Calculated properties

With r²SCAN+D4, we obtain for Y4C3Br4 in P-1 a ρ of 4.60 g/cc and a total DOS at the Fermi energy of 0.14 per eV per atom. Calculations on ZnAlSbTe in R3m with r²SCAN's bands fitted to HSE06's (with spin-orbit coupling) yield a band-gap energy of the bands employed, from HSE06 with spin-orbit coupling (SOC) of 1.81 eV.